DFT results

Q: What does HSE06 hybrid DFT give for a neutral vacancy on the Al sublattice (V_Al) in Ga5AlP4Sb2 (space group Pmm2, no. 25) (48-atom cell, chemical potentials of the pure elements) (remark: doubtful: it includes the strain energy of another functional's geometry)?
A: The formation energy is 5.29 eV.

Q: What does rVV10 give for a neutral Ti-on-Pt antisite (Ti_Pt) in TiPtS3Se (space group Cm, no. 8) (36-atom cell, chemical potentials of the pure elements)?
A: The formation energy is -2.74 eV.

Q: What does HSE06 hybrid DFT give for a neutral As-on-Cd antisite in BeCdGe2As4 (space group I-4) (32-atom cell, from the pure elements) (remark: doubtful: it includes the strain energy of another functional's geometry)?
A: The formation energy is 2.58 eV.

Task: estimate the HSE06 hybrid DFT result for a neutral Nb-on-Ir antisite (Nb_Ir) in Ta2NbIr (space group P4_2/mmc, no. 131) (32-atom cell, chemical potentials of the pure elements) (remark: doubtful: it includes the strain energy of another functional's geometry).
Answer: formation energy 2.41 eV

Task: estimate the PET-OMat-S (machine-learned potential) result for a neutral vacancy on the Pt sublattice (V_Pt) (4-fold site) in Ba2Pt3PdGe4 (space group P-4m2, no. 115) (30-atom cell, chemical potentials of the pure elements).
Answer: formation energy 1.31 eV

Q: What does r2SCAN meta-GGA give for neutral interstitial Sr (Sr_i) in RaSrBr4 (space group R-3m, no. 166) (24-atom cell, chemical potentials of the pure elements)?
A: The formation energy is 1.97 eV.

Task: estimate the r2SCAN meta-GGA result for a neutral Ge vacancy (next to 1 Ge, 1 Rh and 7 Y) in Y3RhGe3 (space group P-1) (28-atom cell, from the pure elements).
Answer: formation energy 3.15 eV

Task: estimate the DFT (PBEsol) result for a neutral H interstitial defect (H_i) in RbKAuP (space group Ama2, no. 40) (32-atom cell, chemical potentials of the pure elements).
Answer: formation energy 0.80 eV

Q: What does DFT (PBEsol) give for a neutral vacancy on the Cd sublattice (V_Cd) in Li2CdGeS4 (space group Pmn2_1, no. 31) (32-atom cell, chemical potentials of the pure elements)?
A: The formation energy is 4.31 eV.

Task: estimate the r2SCAN meta-GGA result for a neutral Sc vacancy in Sc2RhGa8 (space group P4/mmm) (33-atom cell, from the pure elements).
Answer: formation energy 2.50 eV

Q: What does HSE06+D3(BJ) give for a neutral S vacancy (site 1 of 3) in Mo2S3Te (space group P2/m) (24-atom cell, from the pure elements) (remark: doubtful: it includes the strain energy of another functional's geometry)?
A: The formation energy is 4.17 eV.

Task: estimate the SCAN result for a neutral Li vacancy in Na2LiTaS4 (space group P-42m) (32-atom cell, from the pure elements) (remark: doubtful: it includes the strain energy of another functional's geometry).
Answer: formation energy 4.07 eV